C17H14BrMnN2O4S (space group P-1); r2SCAN+rVV10; E above hull 274 meV/atom; cohesion energy 5.04 eV/atom; mass per unit volume 1.81 g cm⁻³